crystal	system	method	remark	¹⁷O QCC (C_Q) [MHz]
a-InGaZnO₄ (cooling rate 270 K/ps)	O atom (bonded to 2 In and 1 Zn; to 2 In and 2 Zn without the defect; 2.99 Å from the defect) at an O vacancy holding one H (charge +1; as H on metal; the missing O was bonded to 1 In, 1 Ga and 2 Zn; nearest metals Zn at 1.6 Å, In at 2.2 Å, Zn at 2.6 Å, Ga at 3.1 Å and In at 3.4 Å)	LAK on r2SCAN geometries	such values missed their lab check; a learned potential made the glass; includes a lasting rearrangement of the glass	3.92